{"formula": "cubic BaSrPt(110)", "sg": "#216", "case": "15.8 Å thick film", "xc": "sX-LDA", "remark": "doubtful: it includes the strain energy of another functional's geometry", "surface energy [J/m2]": 0.48}
{"formula": "SrYGa4", "sg": "I-4m2", "xc": "HSE", "density of states N(E) averaged over approximately EF ± 0.2 eV [states/eV per atom]": 0.455}